First-principles data

| Compound | Space group | Theory | Result |
|---|---|---|---|
| LaGdCu₂O₂Te₂ | P4mm | r2SCAN | mean Bader effective charge Q_B of La 2.00 e; mean Bader effective charge Q_B of Gd 2.05 e; mean Bader effective charge Q_B of Cu 0.23 e; mean Bader effective charge Q_B of O -1.37 e; mean Bader effective charge Q_B of Te -0.89 e |
| CrCo₆Al₅ | Cmmm | r2SCAN | mean Bader effective charge Q_B of Cr 0.68 e; mean Bader effective charge Q_B of Co -1.77 e; mean Bader effective charge Q_B of Al 1.99 e |
| IrSbSe | P21/c | r2SCAN | mean Bader effective charge Q_B of Ir -0.37 e; mean Bader effective charge Q_B of Sb 0.73 e; mean Bader effective charge Q_B of Se -0.36 e |
| NbCr2Si6 | C222 | r2SCAN | mean Bader effective charge Q_B of Nb 0.76 e; mean Bader effective charge Q_B of Cr 0.52 e; mean Bader effective charge Q_B of Si -0.30 e |
| BaCu2Al | P63/mmc | r2SCAN | mean Bader effective charge Q_B of Ba 1.16 e; mean Bader effective charge Q_B of Cu -1.08 e; mean Bader effective charge Q_B of Al 0.99 e |
| Y₂Fe₁₇C₃ | R3̄m | r2SCAN | mean Bader effective charge Q_B of Y 1.78 e; mean Bader effective charge Q_B of Fe 0.05 e; mean Bader effective charge Q_B of C -1.45 e |
| Hf2Cu2Ga3 | Cmcm | r2SCAN | mean Bader effective charge Q_B of Hf 1.53 e; mean Bader effective charge Q_B of Cu -0.47 e; mean Bader effective charge Q_B of Ga -0.70 e |
| Gd₅O₄(SeO₃)₂Cl₃ | C2/m | r2SCAN | mean Bader effective charge Q_B of Gd 2.18 e; mean Bader effective charge Q_B of Se 2.13 e; mean Bader effective charge Q_B of Cl -0.77 e; mean Bader effective charge Q_B of O -1.29 e |
| 3R-TaSe₂ | R3m | r²SCAN+rVV10 | mean Bader effective charge Q_B of Ta 1.64 e; mean Bader effective charge Q_B of Se -0.82 e |
| ZrVGa₂ | Pnma | r2SCAN | mean Bader effective charge Q_B of Zr 1.35 e; mean Bader effective charge Q_B of V 0.43 e; mean Bader effective charge Q_B of Ga -0.89 e |
| L10 PdZn | - | r2SCAN | mean Bader effective charge Q_B of Pd -0.48 e; mean Bader effective charge Q_B of Zn 0.48 e |
| C18H11N3O2 | P1 | r²SCAN+rVV10 | mean Bader effective charge Q_B of C 0.12 e; mean Bader effective charge Q_B of H 0.09 e; mean Bader effective charge Q_B of O -0.51 e; mean Bader effective charge Q_B of N -0.72 e |
| Cs3PO3S | P21/m | r2SCAN | mean Bader effective charge Q_B of Cs 0.85 e; mean Bader effective charge Q_B of P 3.38 e; mean Bader effective charge Q_B of O -1.59 e; mean Bader effective charge Q_B of S -1.18 e |
| SrCaPtAg | Amm2 | r2SCAN | mean Bader effective charge Q_B of Sr 1.32 e; mean Bader effective charge Q_B of Ca 1.38 e; mean Bader effective charge Q_B of Pt -1.67 e; mean Bader effective charge Q_B of Ag -1.03 e |
| MgCuZn4 | Pmma | r2SCAN | mean Bader effective charge Q_B of Mg 1.56 e; mean Bader effective charge Q_B of Cu -0.47 e; mean Bader effective charge Q_B of Zn -0.27 e |
| Rb₂AgPSe₄ | P1̄ | r²SCAN+rVV10 | mean Bader effective charge Q_B of Rb 0.81 e; mean Bader effective charge Q_B of Ag 0.29 e; mean Bader effective charge Q_B of P 0.54 e; mean Bader effective charge Q_B of Se -0.62 e |